First-principles data

In-Ga-Zn oxide (amorphous, 1:1:2 metal atomic ratio), O atom (bonded to 2 In and 2 Zn; 3.63 Å from the defect) at interstitial H (charge -1; as a hydroxyl; nearest metals Ga at 2.5 Å, Zn at 2.8 Å, In at 2.9 Å, Ga at 3.0 Å and Zn at 3.3 Å)
functional: LAK on r2SCAN geometries
remark: such values missed their lab check; a learned potential made the glass; metals trap two of the electrons, and in HSE06 such forms are almost never as stable as charge +1; includes a lasting rearrangement of the glass
¹⁷O quadrupole coupling constant (C_Q): 2.97 MHz

amorphous InGaO_x (In/Ga = 3/1), O atom (bonded to 4 In; 3.02 Å from the defect) at an O vacancy holding two H (charge +2; as one H on metal and a hydroxyl; the missing O was bonded to 3 In; nearest metals In at 1.8 Å, In at 2.2 Å, In at 2.3 Å, In at 3.7 Å and In at 3.7 Å)
functional: HSE06 on r2SCAN geometries
remark: such values missed their lab check; a learned potential made the glass
¹⁷O quadrupole coupling constant (C_Q): -2.10 MHz

In-Ga-Zn oxide (amorphous, 1:3:2 metal atomic ratio), O atom (bonded to 1 Ga and 2 Zn at 1.80 to 2.02 Å), defect-free, quenched sample 1
functional: r2SCAN
remark: such values missed their lab check; a learned potential made the glass
¹⁷O quadrupole coupling constant (C_Q): 4.57 MHz
EFG asymmetry parameter η: 0.74

amorphous In-Ga-Zn oxide (In:Ga:Zn = 1:1:4), O atom (bonded to 1 In and 3 Zn; 3.27 Å from the defect) at an O vacancy (charge 0; the missing O was bonded to 4 Zn; nearest metals Zn at 1.5 Å, Zn at 1.8 Å, Zn at 1.9 Å, Zn at 3.2 Å and Zn at 3.3 Å)
functional: HSE06 on r2SCAN geometries
remark: such values missed their lab check; a learned potential made the glass
¹⁷O quadrupole coupling constant (C_Q): -1.77 MHz